First-principles data

Within HSE06 on r2SCAN geometries, an O atom (neighbours Ga at 1.91 Å (which has 4 O), Zn at 1.96 Å (4 O), Zn at 2.04 Å (4 O), Zn at 2.07 Å (4 O); 2.21 Å from the defect) at an O vacancy (charge +2; the missing O was bonded to 2 Ga and 2 Zn; nearest metals Ga at 2.1 Å, Zn at 2.2 Å, Zn at 2.4 Å, Ga at 2.4 Å and Zn at 3.2 Å) in amorphous indium gallium zinc oxide with an atomic ratio of In:Ga:Zn = 2:1:3 (remark: such values missed their lab check; a learned potential made the glass; the sign means little, as η is near 1) is found to have a ¹⁷O quadrupole coupling constant (C_Q) of -2.44 MHz and an EFG asymmetry parameter η of 0.96.

an O vacancy with added F near the interface of SiO2 on the polar faces of 4H-SiC (model 3) (0.8 Å into a-SiO2 from interface 1 (a-SiO2 on Si-face (0001) 4H-SiC)) was studied in DFT-HSE06 (remark: one site in one model; the carrier is trapped on other atoms nearby; the passivant doesn't stay bonded at the defect; not checked against measurements), where its binding energy E_b referenced to an isolated F atom, positive for a bound state, with the defect charge unchanged at -1 equals 5.54 eV.

Ga-site Hf complexed with a Ga monovacancy (HfGa–VGa) in β-gallium sesquioxide [C2/m, No. 12] (Ga sites: CN = 4 to O, d_avg = 1.84 Å, and CN = 4 to O, d_avg = 1.84 Å, M = 1 μB (q = -1), 0 μB (q = -2), metastable at q = -2) was studied in HISS (remark: it has rearranged away from the named sites; one charge is never the lowest (negative U)), where its mass-weighted displacement ΔQ between charge states -1 and -2 equals 2.75 amu^½ Å and its largest atomic displacement between the -1 and -2 charge states equals 0.19 Å.

C2H5 adsorbed on Ir(111) precovered with 2.9 PF3 per nm² (1.03 nm² cell) was studied in rev-vdW-DF2, where its net atoms-in-molecules (AIM) charge of the adsorbate equals -0.05 e, its ΔWF on adsorption equals -0.21 eV and its wavenumber of the stiffest harmonic adsorbate mode equals 2990 1/cm.

The reaction O-Ni(iPr-amd)* + H2S → O-Ni(SH)* + HiPr-amd (co-reactant's ligand exchange; following O-H* + Ni(iPr-amd)2 → O-Ni(iPr-amd)* + HiPr-amd; the grafted Ni is bonded to one O and one OH of the surface; iPr-amd = N,N'-diisopropylacetamidinato) on α-cristobalite SiO2(101) with 4.9 single Si-OH groups per nm² (cell cross-section 1.63 nm² parallel to the surface) was studied in transition-state theory on HSE06-D3(BJ)//r2SCAN+rVV10 (remark: r2SCAN+rVV10 missed its lab check on barriers; a lower path may exist; a spin crossing wasn't calculated; the reference surface isn't in its lowest form; the reference surface relaxed to a lower form), where its lg(r/s⁻¹) per free surface site, gas → TS, 1 Torr, 100 °C equals -2.0, its lg(r/s⁻¹) per free surface site, gas → TS, 1 Torr, 200 °C equals -1.3, its lg(r/s⁻¹) per free surface site, gas → TS, 1 Torr, 300 °C equals -0.9, its lg(r/s⁻¹) per free surface site, gas → TS, 1 Torr, 400 °C equals -0.5, its log10 of the surface reaction rate constant in s⁻¹, starting from the adsorbed state, at 100 °C equals 3.0 and its log10 of the surface reaction rate constant in s⁻¹, starting from the adsorbed state, at 200 °C equals 5.0.

Si-site Ta (TaSi) in 4H-carborundum (4H polytype, charge -1, spin 1, on the quasi-cubic site of Si, about C3v symmetry, nucleus: Si with 4 C at 1.84 to 1.92 Å, 2.89 Å from the atom with the most spin, mean of 3 alike) was studied in DFT-HSE06, where its Voronoi atomic spin population ρ equals 0.053 electrons, its s-orbital spin population in the atom's PAW sphere equals 0.006 electrons and its d contribution to the site's PAW-sphere spin magnetisation equals 0.013 electrons.

Within r2SCAN+rVV10, a free-standing (111) film of 5 cation layers cut from cubic (Fm-3m) HfO2 (with 1 HF taken up on each face per 44 Å² cell) (remark: not checked against measurements; the film left that phase as it relaxed, and what it became depends on the search) is found to have a CN_eff (cation layer 1 from the surface, two-face average) of 6.0, a CN_eff (cation layer 2 from the surface, two-face average) of 6.9 and a CN_eff (cation layer 3 from the surface, two-face average) of 7.0.

gaseous MoF5(SMe) (name: pentafluoro(methanethiolato)molybdenum) was studied in ωB97M-V//ωB97X-D3(BJ) (remark: not checked against measurements; the ion is at best metastable), where its IE_ad equals 9.51 eV.

Within PBEsol + harmonic transition-state theory on rescaled RPBE geometries and vibrations, F interstitial migration in cobalt metal (Co) [P63/mmc, No. 194] (ferromagnetic state) (remark: not checked against measurements; most of the impurity would be trapped at vacancies, so a measured diffusivity would be lower) is found to have a base-10 logarithm of the diffusivity D (m²/s) at 100 °C of -13.9, a base-10 logarithm of the diffusivity D (m²/s) at 400 °C of -10.6, a base-10 logarithm of the diffusivity D (m²/s) at 800 °C of -9.1, a diffusion E_a (local Arrhenius slope, 400 °C) of 0.55 eV and a log10 of the diffusion pre-exponential factor D_0 (m²/s) at 400 °C of -6.5.

An O atom (bonded to 2 Ga and 1 Zn; 2.78 Å from the defect) at an O vacancy (charge +2; the missing O was bonded to 2 Ga and 2 Zn; nearest metals Ga at 1.7 Å, Zn at 2.1 Å, Ga at 2.5 Å, Zn at 2.7 Å and Ga at 3.1 Å) in amorphous InGaZnO4 of low density (4.75 g/cm³) was studied in LAK on r2SCAN geometries (remark: such values missed their lab check; a learned potential made the glass; includes a lasting rearrangement of the glass), where its ¹⁷O quadrupole coupling constant (C_Q) equals 4.66 MHz.

heavily Tl-doped Si3Ge (P-4m2) with 1.04% substitution on the Si sublattice (3.8×10²⁰ cm⁻³) (ordered-alloy crystal, periodically repeated neutral dopant, C2v site next to 2 Si and 2 Ge, fixed undoped r2SCAN cell, no spin–orbit coupling) was studied in TASK on r2SCAN geometries (remark: not checked against measurements; another form is close in energy, and other methods may prefer it), where its energy of the conduction valley at 0.33 of the way from Γ to Z relative to the band edge in the undoped host equals 0.254 eV and its shift on doping of the conduction valley located 0.33 of the way from Γ to Z relative to the conduction band minimum equals 0.000 eV.

Within dielectric-dependent range-separated hybrid r2SCAN, substitutional defect Zr_Se in an unsupported 2H-WSe2 sheet one monolayer thick (remark: a charge is only barely stable) is found to have a preferred charge state when the Fermi level lies at the middle of the band gap of 0.00 e, a q_max (stable charge states) of 1 e and a minimum stable charge state of -1 e.

Within optB88-vdW//rev-vdW-DF2, SiH(CH3)3 on CH3-precovered Mo(110) (7.1 CH3/nm²) (1.12 nm² of surface per periodic cell) (remark: the same calculation in rev-vdW-DF2 missed its lab check on clean surfaces; an adsorbed state may be short-lived; it may split as it lands) is found to have an adsorption energy penalty vs. the clean surface (positive = weaker binding) of 0.04 eV.

Mg-site Fe (FeMg) in magnesium monoxide (MgO) [Fm-3m, No. 225] (charge 0, spin 2, about C2h symmetry, nucleus: Fe with 6 O at 2.12 to 2.15 Å, part of the defect and with the most spin) was studied in PBEsol on HSE06 geometries, where its Voronoi atomic spin population ρ equals 3.530 electrons.

O-site Cl complexed with O-site F (ClO–FO) in corundum (aluminum(III) oxide) (charge +1, spin 1/2, about C1 symmetry, nucleus: F with 2 Al at 1.77 to 1.81 Å, part of the defect, 2.51 Å from the atom with the most spin) was studied in DFT-HSE06 (remark: this charge is never the stable one; in a test radical the isotropic part was over 25% off the all-electron value), where its isotropic ¹⁹F hyperfine coupling constant equals 1513 MHz and its ¹⁹F dipolar hyperfine coupling T (A∥ = A_iso + 2T) equals 110 MHz.

an added Sn atom in a-Zr2Al2O7 (total charge +4, E_F halfway between the band edges, sample mean over cells with the metal at each cell's lowest-energy site) was studied in HSE06 on r2SCAN geometries (remark: not checked against measurements; a learned potential made the glass), where its solution energy relative to an isolated Sn atom equals -2.35 eV.

Within transition-state theory on r2SCAN+rVV10, a single Mo adatom on graphene under 1.5% of biaxial tension (remark: this method missed its lab check on barriers; functionals disagree on its spin; the prefactor is assumed, and may be tenfold off; only a scale, as the barrier is under 3 kT) is found to have a single-path hopping rate in the most favourable direction at 25 °C of 4.9e+12 s⁻¹, a single-path hopping rate in the most favourable direction at 100 °C of 6.5e+12 s⁻¹, a single-path hopping rate in the most favourable direction at 250 °C of 9.5e+12 s⁻¹ and a single-path hopping rate in the most favourable direction at 400 °C of 1.3e+13 s⁻¹.

Ga-site B complexed with Be in an interstitial position (B_Ga–Be_i) in wurtzite gallium mononitride [P63mc, No. 186] (charge 0, C1 but nearly Cs symmetry, atom: the defect's Be, with 2 N, 1 B and 1 Ga as neighbours) was studied in DFT-r2SCAN, where its single-atom spring constant k_max along the stiffest direction with all other atoms clamped equals 23.1 eV/Å², its on-site IFC (intermediate axis, other atoms fixed) equals 14.9 eV/Å² and its on-site force constant along the softest direction (all other atoms fixed) equals 4.89 eV/Å².

A Ga atom (neighbours O at 1.90, 1.90, 1.90 and 1.95 Å; H at 1.72 Å; nearest metal Ga at 2.98 Å; 1.72 Å from the defect) at interstitial H (charge -1; as H on metal; nearest metals Ga at 1.7 Å, In at 1.9 Å, In at 2.9 Å, In at 3.2 Å and Ga at 3.6 Å) in amorphous In-Ga mixed oxide with a molar In-to-Ga ratio of 2:1 was studied in LAK ΔSCF on r2SCAN geometries (remark: not checked against measurements; a learned potential made the glass; usually not the lowest form at this charge; without the cell's charged background, about 0.2 eV higher per unit of positive charge), where its Ga 2p binding energy relative to the average for gallium in the defect-free film equals -0.06 eV.

Within r2SCAN on HSE06 geometries, Al-site Ga complexed with a N monovacancy (GaAl–VN) in w-aluminium nitride (charge 0, spin 1/2, about C1 symmetry, nucleus: N with 4 Al at 1.87 to 1.89 Å, 4.44 Å from the atom with the most spin) (remark: in a test radical the isotropic part was over 25% off the all-electron value) is found to have an isotropic part of the nitrogen-14 hyperfine tensor of 18.9 MHz and an axial part b of the ¹⁴N hyperfine interaction (A∥ = a_iso + 2b) of 1.90 MHz.

Within optB88-vdW//rev-vdW-DF2, HI* on PhEt-covered Ru(0001) (1.3 PhEt nm⁻²) (1.59 nm² cell, PhEt: ethylbenzene) (remark: the same calculation in rev-vdW-DF2 missed its lab check on clean surfaces; an adsorbed state may be short-lived; the clean surface's cell may differ in width) is found to have an adsorption energy penalty vs. the clean surface (positive = weaker binding) of 0.01 eV.

Within DFT (LDA), monoclinic (P21/c) Hf0.5Zr0.5O2 with Sn on 6.25% of the cation sites (clamped to the polar phase's (001) plane at 0% biaxial strain, in its own lowest orientation, one quasi-random Hf15Zr15Sn2O64 cell) (remark: not checked against measurements) is found to have a film energy relative to the polar orthorhombic phase (Pca2_1) film of -34.0 meV per formula unit.

La on Hf's site next to W on Hf's site in HfZrO4 [Pc] (an ordered alloy, in its lowest form at each charge) was studied in DFT-HSE06 (remark: the supercell may bias an open shell's anisotropy; not checked against measurements), where its change in defect formation energy at -1.5% volumetric strain under hydrostatic deformation, charge state 0 equals 199 meV, its change in defect formation energy at +1.5% volumetric strain under hydrostatic deformation, charge state 0 equals -198 meV, its ΔE_form (-2% biaxial strain, (001) plane, q = 0) equals 324 meV, its ΔE_f (q = 0) at -1% strain under uniaxial stress along [100] equals 43 meV and its ΔE_f (q = 0) at +1% strain under uniaxial stress along [100] equals -48 meV.

Within DFT-r2SCAN, an O atom (bonded to 4 In; 3.37 Å from the defect) at interstitial H (charge -1; as a hydroxyl; nearest metals In at 2.6 Å, Zn at 2.6 Å, In at 2.6 Å, In at 2.9 Å and Zn at 2.9 Å) in amorphous In-Zn mixed oxide with a molar In-to-Zn ratio of 1:1 (remark: such values missed their lab check; a learned potential made the glass; metals trap two of the electrons, and in HSE06 such forms are almost never as stable as charge +1; includes a lasting rearrangement of the glass) is found to have a ¹⁷O quadrupole coupling constant (C_Q) of 2.01 MHz and an EFG asymmetry parameter η of 0.45.

Within DFT-HSE06, O-site N complexed with O-site N (NO–NO) in zircon-type hafnium(IV) silicate (charge -1, spin 1/2, about C1 symmetry, nucleus: N with 1 Si at 1.70 Å and 2 Hf at 2.14 to 2.24 Å, part of the defect and with the most spin) (remark: this charge is never the stable one) is found to have a PAW-sphere p spin population of the atom of 0.482 electrons.

Within HSE06 on r2SCAN geometries, an In atom (bonded to 5 O; 3.99 Å from the defect) at interstitial H (charge -1; as H on metal; nearest metals Ga at 1.5 Å, In at 2.0 Å, In at 2.8 Å, Ga at 3.1 Å and In at 3.5 Å) in amorphous In-Ga mixed oxide with a molar In-to-Ga ratio of 1:1 (remark: such values missed their lab check, which had only other elements; a learned potential made the glass; usually not the lowest form at this charge) is found to have a nuclear quadrupole interaction constant C_Q(¹¹⁵In) of 166 MHz.

An O atom (bonded to 1 Ga and 3 Zn; 2.76 Å from the defect) at interstitial H (charge -1; as a hydroxyl; nearest metals Zn at 2.3 Å, Zn at 2.3 Å, Zn at 2.4 Å, Zn at 2.6 Å and Zn at 2.9 Å) in amorphous Ga-Zn mixed oxide with a molar Ga-to-Zn ratio of 1:5 was studied in DFT-r2SCAN (remark: such values missed their lab check; a learned potential made the glass; it may ionize in a larger cell; metals trap two of the electrons, and in HSE06 such forms are almost never as stable as charge +1; includes a lasting rearrangement of the glass), where its ¹⁷O quadrupole coupling constant (C_Q) equals -3.40 MHz and its EFG asymmetry parameter η equals 0.29.

Within HSE06 on r2SCAN geometries, an In atom (bonded to 6 O at 2.15 to 2.25 Å) in amorphous In-Ga-Zn oxide (In:Ga:Zn = 5:1:6) (defect-free, quenched sample 7) (remark: such values missed their lab check, which had only other elements; a learned potential made the glass) is found to have a nuclear quadrupole interaction constant C_Q(¹¹⁵In) of -156 MHz.

vacancy-mediated diffusion of substitutional Ag paired with a vacancy on the Ru sublattice along the Σ3 (112)[1-10] symmetric tilt boundary of CsCl-type RuAl was studied in RPBE (remark: not checked against measurements), where its migration barrier along [1-10] equals 2.36 eV.

Within binary-encounter-Bethe (BEB) theory on G0W0 levels//ωB97X-D3(BJ), gaseous c-C5HF7 (name: 1,3,3,4,4,5,5-heptafluorocyclopentene) (remark: this method missed its lab check) is found to have a total electron-impact ionization cross section at the peak of 15.8 Å².

the reaction Rh(C2H4)2(acac)* → Rh(C2H4)2* + acac* on Rh(111) precovered with 6.4 CH3 per nm² (1.57 nm² cell, acac: acetylacetonate) was studied in rev-vdW-DF2 (remark: the barrier may be too high, as the path starts above the reactants' lowest state; the saddle is mainly another motion than the bond's breaking), where its TS Rh···O distance (bond cleavage) equals 2.27 Å, its absolute value of the transition-state imaginary frequency, frozen slab equals 56 1/cm, its Bader charge on the adsorbate in the transition state (net) equals -0.28 e and its ZPE correction to E_a,fwd equals -0.04 eV.

Within r2SCAN+rVV10, a Ge adatom on Ag(111) is found to have a distance to the closest Ag atom at the transition state for the easiest surface hop of 2.50 Å, a saddle-point height over the outermost atom of the clean surface, lowest-energy hopping path of 1.87 Å, a Bader charge at the transition state for the most favourable hop of 0.17 e and a size of the adatom's Hirshfeld spin moment at the activated state of the easiest hop of 0.00 μ_B.